Compound  Functional  Remark  0 K thermochemical limit for the reaction [eV]
gas-phase dissociative electron attachment e⁻ + GeMe(NH2) → GeMe + NH2⁻  ωB97M-V//ωB97X-D3(BJ)  not checked against measurements  3.09